compound  symmetry  case  functional  remark  result
SiO2  P3121  α-quartz structure, in tension along [10-10], other stresses relaxed  r²SCAN  -  d(Si–O) of the most stretched bond at tensile strain ε = 0% 1.617 Å; d(Si–O) of the most stretched bond at tensile strain ε = 1% 1.617 Å; d(Si–O) of the most stretched bond at tensile strain ε = 2.5% 1.617 Å; d(Si–O) of the most stretched bond at tensile strain ε = 5% 1.617 Å; d(Si–O) of the most stretched bond at tensile strain ε = 7.5% 1.620 Å; d(Si–O) of the most stretched bond at tensile strain ε = 8.8% 1.622 Å
amorphous In-Ga-Zn oxide (In:Ga:Zn = 2:1:1)  -  Ga atom (bonded to 5 O at 1.86 to 2.03 Å), defect-free, quenched sample 4  LAK on r2SCAN geometries  such values missed their lab check; a learned potential made the glass  nuclear quadrupole coupling constant C_Q of ⁷¹Ga -6.4 MHz